Computed values

r²SCAN+rVV10 predicts that a (100)-oriented Si2O3Te surface (P2_1, no. 4) has an ionisation energy of 5.79 eV.